Simulation summary

Compound; Symmetry; Functional; Result
ZrTiAl; #63; r²SCAN; "Fermi-level DOS projected onto Zr 4d orbitals (per eV per Zr atom) 0.70; Fermi-level DOS projected onto Ti 3d orbitals (per eV per Ti atom) 0.96; Fermi-level DOS projected onto Al 3p orbitals (per eV per Al atom) 0.25"
TaPt6Cu; #123; r²SCAN; "Fermi-level DOS projected onto Ta 5d orbitals (per eV per Ta atom) 0.36; Fermi-level DOS projected onto Pt 5d orbitals (per eV per Pt atom) 0.82; Fermi-level DOS projected onto Cu 3d orbitals (per eV per Cu atom) 0.44"